Simulation summary

When As4 Co6 Sc1 [P-6m2] is calculated with DFT (r2SCAN), the E_form is -0.34 eV per atom.